| formula | case | functional | remark | isotropic part of the ²⁹Si hyperfine tensor [MHz] | ²⁹Si dipolar hyperfine coupling T (A∥ = a$_{iso}$ + 2T) [MHz] |
|---|---|---|---|---|---|
| silicon | Al$_{Si}$-Fe$_{i}$, charge 0, spin 3/2, about Cs symmetry, nucleus: Si with 3 Si at 2.34 to 2.35 Å, 1 Al at 2.47 Å and 1 Fe at 2.76 Å, 2.76 Å from the atom with the most spin, mean of 2 alike | HSE06 | the isotropic part lacks core polarization | -9.47 | -0.43 |